With DFT-r2SCAN, we obtain for an O atom (bonded to 1 Ga and 3 Zn; 3.37 Å from the defect) at an O vacancy holding two H (charge +2; as one H on metal and a hydroxyl; the missing O was bonded to 2 Ga and 1 Zn; nearest metals Ga at 1.9 Å, Ga at 1.9 Å, Ga at 2.9 Å, Zn at 3.0 Å and Zn at 3.3 Å) in a-GaZnO (Ga:Zn = 1:2) (remark: such values missed their lab check; a learned potential made the glass) a quadrupole coupling C_Q of ¹⁷O of -2.25 MHz and a field-gradient asymmetry η of 0.72.